{"formula": "gas-phase dissociation ZnMeBr → ZnMe + Br", "xc": "B2GP-PLYP-D3(BJ)//ωB97X-D3(BJ)", "remark": "not checked against measurements", "bond dissociation energy (BDE) at 0 K [eV]": 4.08}
{"formula": "gas-phase dissociation Rh(hfac)(CO)2 → Rh(hfac)(CO) + CO", "case": "hfac: hexafluoroacetylacetonato", "xc": "B2GP-PLYP-D3(BJ)//ωB97X-D3(BJ)", "remark": "not checked against measurements", "bond dissociation energy (BDE) at 0 K [eV]": 2.46}
{"formula": "gas-phase dissociation GeH3(iBu) → GeH3 + iBu", "xc": "CCSD(T)//ωB97X-D3(BJ)", "remark": "not checked against measurements", "bond dissociation energy (BDE) at 0 K [eV]": 3.24}
{"formula": "the gas-phase dissociation SeCl(OMe) → SeCl + OCH3", "xc": "PBE0-D3(BJ)//ωB97X-D3(BJ)", "remark": "not checked against measurements", "bond dissociation energy (BDE) at 0 K [eV]": 2.19}
{"formula": "the gas-phase dissociation TaF4(NHtBu) → TaF4 + NHtBu", "xc": "ωB97M-V//ωB97X-D3(BJ)", "remark": "not checked against measurements", "bond dissociation energy (BDE) at 0 K [eV]": 4.03}
{"formula": "the gas-phase dissociation ReOCl2 → ReCl2 + O", "xc": "B2GP-PLYP-D3(BJ)//ωB97X-D3(BJ)", "remark": "not checked against measurements", "bond dissociation energy (BDE) at 0 K [eV]": 6.82}
{"formula": "gas-phase dissociation 1,3,5-C6H3F3 → C6H3F2 (SMILES Fc1c[c]cc(F)c1) + F", "case": "parent molecule: 1,3,5-trifluorobenzene", "xc": "CCSD(T)//ωB97X-D3(BJ)", "remark": "not checked against measurements", "bond dissociation energy (BDE) at 0 K [eV]": 5.37}
{"formula": "gas-phase dissociation Mo(NtBu)2(OH)2 → Mo(NtBu)2(OH) + OH", "xc": "PBE0-D3(BJ)//ωB97X-D3(BJ)", "remark": "not checked against measurements", "bond dissociation energy (BDE) at 0 K [eV]": 4.30}
{"formula": "SiF₃ + I channel of gas-phase SiF₃I dissociation", "xc": "ωB97M-V//ωB97X-D3(BJ)", "remark": "not checked against measurements", "bond dissociation energy (BDE) at 0 K [eV]": 3.38}
{"formula": "gas-phase dissociation Ti(OMe)3(SMe) → Ti(OMe)2(SMe) + OCH3", "xc": "B2GP-PLYP-D3(BJ)//ωB97X-D3(BJ)", "remark": "not checked against measurements", "bond dissociation energy (BDE) at 0 K [eV]": 4.27}
{"formula": "gas-phase dissociation AlMe(OH2) → Al(OH2) + CH3", "xc": "CCSD(T)//ωB97X-D3(BJ)", "remark": "not checked against measurements; a structure keeps a stray imaginary mode", "bond dissociation energy (BDE) at 0 K [eV]": 3.00}
{"formula": "gas-phase dissociation GaMe2(NH2) → GaMe(NH2) + CH3", "xc": "ωB97M-V//ωB97X-D3(BJ)", "remark": "not checked against measurements", "bond dissociation energy (BDE) at 0 K [eV]": 3.29}
{"formula": "unimolecular gas-phase decomposition of BCl₂(NSi₂H₆) to BCl₂ + NSi₂H₆", "xc": "PBE0-D3(BJ)//ωB97X-D3(BJ)", "remark": "not checked against measurements", "bond dissociation energy (BDE) at 0 K [eV]": 5.66}
{"formula": "the gas-phase dissociation MoF4Cl → MoF4 + Cl", "xc": "CCSD(T)//ωB97X-D3(BJ)", "remark": "not checked against measurements; some of this molecule's thresholds have a large triples correction", "bond dissociation energy (BDE) at 0 K [eV]": 2.65}
{"formula": "the gas-phase dissociation Mo(CO)4(N2) → Mo(CO)4 + N2", "xc": "r2SCAN-D4//ωB97X-D3(BJ)", "remark": "not checked against measurements", "bond dissociation energy (BDE) at 0 K [eV]": 0.93}
{"formula": "gas-phase dissociation SeEtCl → SeCl + C2H5", "xc": "r2SCAN-D4//ωB97X-D3(BJ)", "remark": "not checked against measurements", "bond dissociation energy (BDE) at 0 K [eV]": 2.38}
{"formula": "gas-phase dissociation SbMe2(SMe) → SbMe2 + SMe", "xc": "r2SCAN-D4//ωB97X-D3(BJ)", "remark": "not checked against measurements", "bond dissociation energy (BDE) at 0 K [eV]": 2.45}
{"formula": "BCl₂ + I channel of gas-phase BCl₂I dissociation", "xc": "PBE0-D3(BJ)//ωB97X-D3(BJ)", "remark": "not checked against measurements", "bond dissociation energy (BDE) at 0 K [eV]": 3.41}
{"formula": "gas-phase dissociation SiCl(NMe2) → SiCl + NMe2", "xc": "B2GP-PLYP-D3(BJ)//ωB97X-D3(BJ)", "remark": "not checked against measurements", "bond dissociation energy (BDE) at 0 K [eV]": 4.05}
{"formula": "gas-phase dissociation PhPO3H2 → C6H6O3P (SMILES [O]P(=O)(O)c1ccccc1) + H", "case": "parent molecule: phenylphosphonic acid", "xc": "ωB97M-V//ωB97X-D3(BJ)", "remark": "not checked against measurements", "bond dissociation energy (BDE) at 0 K [eV]": 4.85}
{"formula": "NBr + Cl channel of gas-phase NClBr dissociation", "xc": "CCSD(T)//ωB97X-D3(BJ)", "remark": "not checked against measurements", "bond dissociation energy (BDE) at 0 K [eV]": 2.00}
{"formula": "the gas-phase dissociation Cu(NMe2)2 → Cu(NMe2) + NMe2", "xc": "B2GP-PLYP-D3(BJ)//ωB97X-D3(BJ)", "remark": "not checked against measurements", "bond dissociation energy (BDE) at 0 K [eV]": 1.88}
{"formula": "bond scission in a free Ni(C₂H₄) molecule yielding Ni and C₂H₄", "xc": "B2GP-PLYP-D3(BJ)//ωB97X-D3(BJ)", "remark": "not checked against measurements", "bond dissociation energy (BDE) at 0 K [eV]": 1.98}
{"formula": "AlFBr + Br channel of gas-phase AlFBr₂ dissociation", "xc": "B2GP-PLYP-D3(BJ)//ωB97X-D3(BJ)", "remark": "not checked against measurements", "bond dissociation energy (BDE) at 0 K [eV]": 4.18}